Formula & Space group & Functional & Result & lab value \\
\hline
Cs2ReN3 & Cc & r2SCAN meta-GGA & density 5.72 g/cm³; energy above competing phases 46 meV/atom; cohesive energy 4.32 eV/atom & - \\
Na2BaO & I4/mmm & r2SCAN meta-GGA & density 2.83 g/cm³; energy above competing phases 27 meV/atom; cohesive energy 3.11 eV/atom; states at Fermi level 0.24 per eV per atom & - \\
gamma-GeTe & Pnma & r²SCAN+rVV10 & density 6.22 g/cm³; energy above competing phases 42 meV/atom; cohesive energy 3.31 eV/atom & GeTe (R3m): cohesive energy 589 kJ/mol (heats of formation); GeTe (rhombohedral, R3m): density 6.19 g/cm³ \\
Cs2W3Mo3Te3Se3 & P-6 & r²SCAN+rVV10 & density 7.41 g/cm³; energy above competing phases 14 meV/atom; cohesive energy 4.93 eV/atom & - \\
CuSbTeSe & Pnma & r²SCAN+rVV10 & density 6.22 g/cm³; energy above competing phases 15 meV/atom; cohesive energy 3.20 eV/atom & - \\
Ca2Cu2OI5 & C2/m & r²SCAN+rVV10 & density 4.76 g/cm³; energy above competing phases 135 meV/atom; cohesive energy 3.47 eV/atom & - \\
Hf3Sb2O9 & C2 & r2SCAN meta-GGA & density 8.97 g/cm³; energy above competing phases 144 meV/atom; cohesive energy 6.35 eV/atom & - \\
K2LiAlH6 & Fm-3m & r²SCAN+rVV10 & density 1.70 g/cm³; energy above competing phases -23 meV/atom; cohesive energy 2.50 eV/atom & K2LiAlH6 (R-3m): density 1.571 g/cm³ \\